First-principles data

Within rigid-ion Morse (force field), orthorhombic perovskite barium metatitanate (biaxially strained by -2% in the (100) plane) (remark: doubtful) is found to have a strain energy E_s of 7.108 meV per atom and a half-trace of the in-plane stress tensor (compression negative) of -4.600 GPa.
Within PET-OMAD-S (machine-learned potential), pyrochlore Sb2Pb2O7 (under uniaxial strain of -1% in the [110] direction) is found to have a strain energy E_s of 0.764 meV per atom and a longitudinal stress in uniaxial tension (+) or compression (−) of -1.755 GPa.
Within DFT-PBE, TlInBi2F8 (space group No. 8) (+1% uniaxial deformation along [100], cell otherwise fixed) is found to have a strain energy E_s of 0.026 meV per atom and a longitudinal stress in uniaxial tension (+) or compression (−) of 0.513 GPa.
Within PBE+D4, GaAs (gallium monoarsenide) (+2% (110) biaxial strain, out-of-plane dimension fixed) is found to have a strain energy E_s of 9.766 meV per atom and a half-trace of the in-plane stress tensor (compression negative) of 3.067 GPa.
Within PBE+D3, CaMgAsI (space group No. 25) (biaxially strained by +1.5% in the (001) plane) is found to have a strain energy E_s of 1.310 meV per atom and a half-trace of the in-plane stress tensor (compression negative) of 0.396 GPa.
Sc2InAlN4 (space group I-4m2) (+1.6% biaxial strain in the (100) plane) was studied in DFT-PBEsol, where its strain energy E_s equals 6.344 meV per atom and its half-trace of the in-plane stress tensor (compression negative) equals 5.756 GPa.
Within PET-OMAD-S+D3(BJ) (machine-learned potential), NaLiH2 (space group P4/mmm) (+1% biaxial strain in the (001) plane) is found to have a strain energy E_s of 0.441 meV per atom and a half-trace of the in-plane stress tensor (compression negative) of 0.634 GPa.
ordered Zr0.5Ti0.5O2 (space group No. 4) (under uniaxial strain of +3% in the [010] direction) was studied in DFT (LDA), where its strain energy E_s equals 8.482 meV per atom and its longitudinal stress in uniaxial tension (+) or compression (−) equals 8.931 GPa.
ZrTi3O8 (space group P-4m2) (+0.75% uniaxial strain along [110]) was studied in rigid-ion Morse (force field), where its strain energy E_s equals 0.461 meV per atom and its longitudinal stress in uniaxial tension (+) or compression (−) equals 1.604 GPa.
Ga2AlN3 (space group Cm) (+3% uniaxial strain along [100]) was studied in PET-MAD-S 1.6 (machine-learned potential), where its strain energy E_s equals 9.150 meV per atom and its longitudinal stress in uniaxial tension (+) or compression (−) equals 8.645 GPa.
Within PET-MAD-S 1.6+D3(BJ) (machine-learned potential), ordered Sc0.5In0.5N (space group No. 8) (-2.25% uniaxial deformation along [010], cell otherwise fixed) is found to have a strain energy E_s of 7.832 meV per atom and a longitudinal stress in uniaxial tension (+) or compression (−) of -9.610 GPa.
Within MACE-MPA-0 (machine-learned potential), SnSi2CGe2 (space group No. 44) (biaxially strained by +2.4% in the (100) plane) is found to have a strain energy E_s of 8.970 meV per atom and a half-trace of the in-plane stress tensor (compression negative) of 2.989 GPa.
Within SevenNet-l3i5 (machine-learned potential), Li2TaNbO6 (space group No. 5) (biaxially strained by +0.5% in the (100) plane) is found to have a strain energy E_s of 0.231 meV per atom and a half-trace of the in-plane stress tensor (compression negative) of 0.583 GPa.
ordered ZnS0.8Se0.2 (space group No. 160) (+2% uniaxial deformation along [0001], cell otherwise fixed) was studied in Stillinger-Weber (force field), where its strain energy E_s equals 2.949 meV per atom and its longitudinal stress in uniaxial tension (+) or compression (−) equals 2.227 GPa.
Within DFT-PBE, TaWTiN3 (space group Cm) (-0.5% uniaxial strain along [010]) is found to have a strain energy E_s of 0.521 meV per atom and a longitudinal stress in uniaxial tension (+) or compression (−) of -2.753 GPa.
Within MACE-MPA-0 (machine-learned potential), CuPt-ordered InP0.5As0.5 (space group No. 160) (biaxially strained by -1% in the (0001) plane) is found to have a strain energy E_s of 2.110 meV per atom and a half-trace of the in-plane stress tensor (compression negative) of -1.216 GPa.